Simulation summary

EAM (force field) gives WMoCuAl5 (P4/mmm) a bulk modulus of 97 GPa. DFT (PBE) gives HfNbC2 (P4/mmm) a bulk modulus of 270 GPa. DFT (PBE) gives Cs2KGaF6 (Fm-3m) a bulk modulus of 34 GPa. PET-OMat-S (machine-learned potential) gives In2PAs (Pmn21) a bulk modulus of 53 GPa.